First-principles data

A neutral O vacancy in Bi2O2Te (space group I4/mmm) (O-rich) was studied in r2SCAN meta-GGA, where its formation energy equals 3.4 eV. Within r2SCAN meta-GGA, a neutral Ca vacancy in CaAl2S4 (space group Fddd) (site 8b at 0.12 0.12 0.62, Ca-rich) is found to have a formation energy of 7.6 eV. A neutral vacant iron site in eta-Nb3Fe3N (16c site (0, 0, 0), under Fe-rich conditions) was studied in r2SCAN meta-GGA, where its formation energy equals 2.2 eV. A neutral Tl vacancy in TlBa2YCu2O7 (space group P4/mmm) (Tl-rich) was studied in r2SCAN meta-GGA (remark: Another defect let the crystal relax to a form that is 11 meV per atom lower, so the crystal is unstable at 0 K, and these numbers are for the undistorted form), where its formation energy equals 2.3 eV.